DFT results

| formula | space group | case | theory | nearest-neighbour Zr–O distance, charge state +2 [Å] | zirconium displacement from the lattice site in the +2 charge state [Å] |
|---|---|---|---|---|---|
| inverse spinel Zn<sub>2</sub>SnO<sub>4</sub> | No. 91 | Zr substituting for Zn (Zr<sub>Zn</sub>), 4a site, CN = 6 (O), d<sub>avg</sub> = 2.13 Å | HSE06 | 2.01 | 0.09 |